r2SCAN molecular dynamics gives one impact of a neutral 25 eV He atom on a-Si₃N₄ with F and NH after structural rearrangement (θ = 0°, impact point 0.1 Å from the uppermost Si atom, impact parameter 0.69 Å to an F at +0.6 Å and 0.10 Å to an Si at −0.8 Å relative to the top, T_s = 0 K) (remark: one trajectory, not a mean; a learned potential made the glass) a maximum depth d_max of He below the topmost host atom (negative above it) of 0.14 Å, a minimum projectile–F separation during the impact of 1.00 Å, a minimum projectile–H separation during the impact of 2.61 Å, a minimum projectile–N separation during the impact of 1.39 Å, a minimum projectile–Si separation during the impact of 1.44 Å and a highest single-atom silicon recoil energy in the target of 0.98 eV.